Calculated properties

RbCuCl3 (I4/mcm); r2SCAN; density of states N(E) averaged over approximately EF ± 0.2 eV 0.190 states/eV per atom
(110)-oriented cubic NbCoNiAl surface (F-43m), 6.3 Å thin film; PBEsol; density of states N(E) averaged over approximately EF ± 0.2 eV 0.744 states/eV per atom; largest local magnetic moment (spin contribution) 0.000 μB
(110)-oriented tetragonal MoRu2Al surface (P4/mmm), 8.4 Å thin film; vdW-DF3-opt1; density of states N(E) averaged over approximately EF ± 0.2 eV 0.797 states/eV per atom
Sc3Ru2Au (P4/mmm), (101) surface, 12.3 Å film; MGGAC; density of states N(E) averaged over approximately EF ± 0.2 eV 0.483 states/eV per atom
hexagonal Ti4SbN2S (P-6m2); HSE06; density of states N(E) averaged over approximately EF ± 0.2 eV 0.356 states/eV per atom
YSc2Te4, (001)-oriented film, around 13 Å in thickness, indices relative to the ordered structure's axes, outermost Te exchanged for S; v2-sregTM; density of states N(E) averaged over approximately EF ± 0.2 eV 0.580 states/eV per atom
(110)-oriented cubic RuFeRhGa surface (F-43m), 8.4 Å thin film; HSE06; density of states N(E) averaged over approximately EF ± 0.2 eV 0.332 states/eV per atom; spin polarization around the Fermi energy 2.42 %; largest local magnetic moment (spin contribution) 3.589 μB
(101)-oriented tetragonal V5Cr4Ni surface (P4/mmm), 11.3 Å thin film; LDA; density of states N(E) averaged over approximately EF ± 0.2 eV 1.104 states/eV per atom
(11-20)-oriented rhombohedral YPt2Al surface (R-3m), 4.3 Å thin film; r2SCAN+D3(BJ)+SOC (remark: doubtful); density of states N(E) averaged over approximately EF ± 0.2 eV 0.323 states/eV per atom
monoclinic VSnPtSe6 (Cm); HSE06+D3(BJ); density of states N(E) averaged over approximately EF ± 0.2 eV 0.280 states/eV per atom; spin polarization around the Fermi energy 35.18 %; largest local magnetic moment (spin contribution) 1.818 μB
SnHgS2 (P-1); r2SCAN-L; density of states N(E) averaged over approximately EF ± 0.2 eV 0.351 states/eV per atom
(100)-oriented monoclinic BiMnSe3 surface (P2_1/m), 12.0 Å thin film; mBEEF; density of states N(E) averaged over approximately EF ± 0.2 eV 0.264 states/eV per atom; spin polarization around the Fermi energy 96.60 %; largest local magnetic moment (spin contribution) 3.989 μB
K2MgCoH6 (P-3m1), (11-20) surface, 5.7 Å film; r2SCAN; density of states N(E) averaged over approximately EF ± 0.2 eV 0.430 states/eV per atom
Pt4Au, (101)-oriented film, around 10 Å thick, {531} surface in the parent cubic setting, substitutional Cu on the outermost Pt sites; PBEsol; density of states N(E) averaged over approximately EF ± 0.2 eV 1.202 states/eV per atom
BaSrMgIn (F-43m), (110) surface, 5.8 Å film; r2SCAN+D3(BJ); density of states N(E) averaged over approximately EF ± 0.2 eV 0.926 states/eV per atom
Pt8Pd, (110)-oriented film, around 12 Å thick, {100} surface in the parent cubic setting, substitutional Ni on the outermost Pt sites; HSE06; density of states N(E) averaged over approximately EF ± 0.2 eV 0.572 states/eV per atom; spin polarization around the Fermi energy -50.00 %; largest local magnetic moment (spin contribution) 1.417 μB
(110)-oriented cubic YbPdBi surface (F-43m), 4.7 Å thin film; PBEsol; density of states N(E) averaged over approximately EF ± 0.2 eV 5.037 states/eV per atom
MgLa2P2, (100)-oriented film, around 12 Å in thickness, indices relative to the ordered structure's axes, outermost La exchanged for Y; LDA; density of states N(E) averaged over approximately EF ± 0.2 eV 0.522 states/eV per atom
cubic SmH2 (Fm-3m); PBEsol+SOC; density of states N(E) averaged over approximately EF ± 0.2 eV 2.577 states/eV per atom; largest local magnetic moment (spin contribution) 5.381 μB; largest magnitude of the atomic orbital moment μL 1.745 μB
(10-10)-oriented hexagonal Rh3Sn surface (P6_3/mmc), 9.6 Å thin film; HSE06; density of states N(E) averaged over approximately EF ± 0.2 eV 0.545 states/eV per atom
orthorhombic TiSi (Cmmm); r2SCAN+rVV10; density of states N(E) averaged over approximately EF ± 0.2 eV 0.519 states/eV per atom; mean Fermi speed 4.672 10⁵ m/s
(110)-oriented cubic NbMo surface (Pm-3m), 13.6 Å thin film; LDA; density of states N(E) averaged over approximately EF ± 0.2 eV 0.823 states/eV per atom
(10-10)-oriented hexagonal MgPt2Ga surface (P6_3/mmc), 11.0 Å thin film; HSE06; density of states N(E) averaged over approximately EF ± 0.2 eV 0.315 states/eV per atom
(10-10)-oriented D019 WIr3 surface, 14.3 Å thin film; HSE06 (remark: doubtful); density of states N(E) averaged over approximately EF ± 0.2 eV 0.517 states/eV per atom